{"compound": "hydrogen-terminated silicon (111) with one Si-H bond per top-layer atom", "system": "etch step (*Si)SiH2F + HF(g) + H2O(g) → *SiH + H2O(g) + SiH2F2(g) (HF breaking the last Si-Si back bond, with H2O as the proton's relay), 1.15 nm² slab model", "method": "HSE06-D3(BJ)//r²SCAN+rVV10 with a CCSD(T) cluster correction", "remark": "r2SCAN+rVV10 missed its lab check on barriers", "activation barrier relative to the adsorbed reactants [eV]": 1.20, "relative TS energy (separated reactants = 0) [eV]": 0.51, "reverse activation energy relative to the adsorbed products [eV]": 2.20}
{"compound": "dried a-SiO2 with strained, exposed Si sites and 1.4 free OH/nm²", "system": "reaction HfCp(NMe2)3 → Hf(C5H5)(NMe2)2* + NMe2* (opening one of the surface's Si-O bonds; HfCp(NMe2)3 = (cyclopentadienyl)tris(dimethylamido)hafnium), slab cell with a surface area of 1.45 nm²", "method": "r²SCAN+rVV10", "remark": "this method missed its lab check on barriers; a lower path may exist; an unconfirmed saddle; one patch of a glass that a learned potential made; the adsorbed molecule has a nearly broken bond; the slab has a lower form", "activation energy from the adsorbed state [eV]": 1.28}
{"compound": "β-Si3N4(0001) surface with 6.0 NH2 and 6.0 NH groups per nm²", "system": "etch step (*N)2(*NH)SiF + H2O(g) → (*N)2SiF(OH)···*NH2 (H2O adding across the Si-N back bond (to *NH)), A = 1.50 nm² per surface cell", "method": "RPBE//r²SCAN+rVV10", "remark": "r2SCAN+rVV10 missed its lab check on barriers", "activation barrier relative to the adsorbed state [eV]": 2.11, "transition-state energy vs. reactants at infinite separation [eV]": 1.96, "Eb,rev [eV]": 0.72}
{"compound": "surface-chlorinated monoclinic HfO2(-111) (Cl coverage: 9.2 atoms/nm²)", "system": "ligand transfer Cl* + HCOOH → HCOO* + HCl, which hands HCOO to a top Hf atom (originally bonded to 4 O and 3 Cl), A = 1.31 nm² per surface cell", "method": "r²SCAN+rVV10", "remark": "this method missed its lab check on barriers; a lower path may exist; includes the strain of a crowded layer", "activation barrier relative to the adsorbed state [eV]": 1.19, "transition-state energy vs. reactants at infinite separation [eV]": 0.68}
{"compound": "otherwise clean 2×2 adatom reconstruction of Ge(111)", "system": "reaction Cl* + H* → HCl(g) (recombinative desorption) at an adatom and the nearest rest atom (Ge-Cl and Ge-H), lateral cell area of 1.66 nm²", "method": "HSE06-D3(BJ)//r²SCAN+rVV10", "remark": "r2SCAN+rVV10 missed its lab check on barriers", "energy barrier [eV]": 1.37, "reverse activation energy from the adsorbed products [eV]": 0.22, "energetic span of the reaction path, desorption included (largest rise from any state to a later one) [eV]": 1.50}
{"compound": "clean Si(001)-(2×1) surface", "system": "reaction BH3(g) → BH2* + H* (dissociative adsorption; BH2 goes to the Ge atom and H to the Si atom) at the two atoms of one dimer (bare Si and bare Ge), lateral cell area of 2.36 nm²", "method": "HSE06-D3(BJ)//r²SCAN+rVV10", "remark": "r2SCAN+rVV10 missed its lab check on barriers", "activation barrier relative to the adsorbed state [eV]": 0.11, "saddle-point energy relative to the separated reactants [eV]": -1.69}
{"compound": "otherwise H-terminated 4H-SiC(000-1) with bilayer steps", "system": "reaction SiH3* + H* → SiH2* + H2(g) (elimination from an adsorbed fragment; the group's H leaves with the other site's H) at an atom of a step's edge and the lower terrace's nearest (Si-SiH3 and C-H), lateral cell area of 2.62 nm²", "method": "HSE06-D3(BJ)//r²SCAN+rVV10", "remark": "not checked against measurements", "energy barrier [eV]": 3.08, "reverse activation energy from the adsorbed products [eV]": 2.32}